First-principles data

| formula | space group | case | functional | remark | m_e* [m0] |
|---|---|---|---|---|---|
| AlAsSiS | P3m1 | -0.5% biaxial strain in the (0001) plane | HSE06+D3 | - | 0.56 |
| K3SbO4 | P-43n | -4.5% biaxial strain in the (001) plane, other dimensions held | DFT (r2SCAN) | - | 0.50 |
| rhombohedral Cd4PbTe5 | R3m | - | TASK | - | 0.21 |
| orthorhombic CTe2 (carbon ditelluride) | Pbcn | at p = 0.5 GPa | rVV10 | - | 0.53 |
| monoclinic Al2HfF8 | C2/m | using the HfGa2F8 cell parameters | DFT (PBEsol) | doubtful | 2.48 |
| Sr2Ag2SeTeF2 | Cm | - | DFT (PBEsol) | - | 0.23 |
| rhombohedral CdLaPS | R-3m | shear strain of +5.4% between the [0001] and [1-100] directions | DFT (PBEsol) | - | 0.21 |
| orthorhombic BiBa2KO5 | Immm | -0.5% isotropic strain within the (010) plane | SG4 | - | 0.75 |
| C6H14N2Te10 | P-1 | - | HSE06+D3(BJ) | - | 0.45 |
| triclinic ordered Sr5N2Se0.5S1.5 | P1 | -1% isotropic strain within the (010) plane | hybrid DFT (HSE06) | - | 0.30 |
| monoclinic SnS2O8 | C2/m | - | r2SCAN+rVV10 | - | 0.74 |
| orthorhombic AgCNS | Pnnm | (001) biaxial strain, ε_∥ = +3%, ε_⊥ = 0 | DFT (r2SCAN) | - | 0.72 |
| rhombohedral MgCaPH | R-3m | +1% isotropic strain within the (0001) plane | HLE17 | - | 0.58 |
| tetragonal potassium metaniobate | - | shear strain of +3.6% between the [110] and [001] directions | DFT (PBEsol) | doubtful: the cells may differ in a second way, such as a distortion that only some of them made, so their differences needn't come from the stated change | 0.49 |
| orthorhombic BrI | Cmcm | -2% isotropic strain within the (001) plane | rev-vdW-DF2 | doubtful: it relaxed to a cell whose proportions differ from the given one's by over 8% | 0.84 |
| CO2-III | Cmce | +2.4% uniaxial strain along [100] | rev-vdW-DF2 | - | 0.73 |
| Rb2BaZn2S4 | P1 | - | DFT (r2SCAN) | - | 0.33 |
| triclinic C2H7N3O2 | P-1 | at p = 4 GPa | rVV10 | - | 2.92 |
| rhombohedral ordered Cd0.8Zn0.2S0.2Te0.8 | R3m | - | DFT (PBEsol) | - | 0.06 |
| monoclinic NbSI2 | C2 | - | DFT (PBEsol) | doubtful | 0.57 |
| monoclinic ZnCd3Mg2O6 | P2/m | -1.5% [010] uniaxial strain, lateral dimensions fixed | DFT (PBEsol) | doubtful: the gap is so narrow that the bands may be inverted | 0.18 |
| tetragonal NbTlNa2O4 | I-42m | (110) biaxial strain, ε_∥ = +2%, ε_⊥ = 0 | mBJ | - | 0.83 |
| triclinic C28H24N2O4S4 | P-1 | - | HSE06+D3 | - | 2.25 |
| orthorhombic ordered Ga0.8Al0.2P0.4As0.6 | Imm2 | +2.4% isotropic strain within the (010) plane | DFT (PBEsol) | - | 0.06 |
| trigonal Li2TeF6 | P-31c | - | DFT (PBEsol) | - | 1.68 |
| tetragonal BiRb2CsO4 | I-42m | - | SCAN | - | 0.62 |
| NiSiS | Pca21 | - | hybrid DFT (HSE06) | - | 0.92 |
| triclinic C10H6Br6N2O2 | P-1 | - | HSE06+D3(BJ) | - | 1.62 |
| monoclinic CCl3F3Si | C2/m | - | r2SCAN+D3(BJ)-ATM | - | 2.12 |
| KCuBi2O2Se2 | P-4m2 | on the lattice of AgCuBi2O2Se2 | LAK | - | 0.25 |
| orthorhombic AlIn3YN5 | Imm2 | - | DFT (LDA) | - | 0.10 |
| orthorhombic ordered Cd0.75Mg0.25S0.5Te0.5 | Pmm2 | +0.8% isotropic strain within the (100) plane | MS2 | - | 0.14 |